Calculated properties

LDA predicts that Bi3InS3Se3 (R3m) (+2% biaxial strain in the (001) plane, other dimensions held) has a harmonic mean of the directional hole effective masses of 0.844 m_e. SevenNet-l3i5+D3(BJ) (machine-learned potential) gives SrZn3O4 (R-3m) a B0 of 141 GPa.